Calculated properties

At the AM05 level, delta-TaN shows a polycrystalline Poisson's ratio ν (Hill average) of 0.336, a longitudinal sound velocity v_l (polycrystalline) of 5.890 km s⁻¹, a speed of sound (shear waves, polycrystal) of 2.925 km s⁻¹ and a θ_D from elastic constants of 447.1 K.
At the DFT-PBEsol level, orthorhombic Ta₃As₅ (Pmmm) shows an electronic DOS in a window of about ±0.2 eV centered on the Fermi energy of 0.556 states/eV per atom.